Computed values

Q: What does r2SCAN meta-GGA give for VFe$_2$Pt$_3$ (P4/mmm)?
A: The logarithmic volume derivative of the magnetic moment is 0.43 and the bulk modulus is 229 GPa.

Q: What does r2SCAN+rVV10 shifted to the HSE06 gap give for Ag$_2$InSbS$_4$ (Pmn2$_1$)?
A: The RI at 589 nm (along a) is 3.92, the refractive index n along [010] at λ = 589 nm is 2.75 and the refractive index at 589 nm for light polarized along c is 2.88.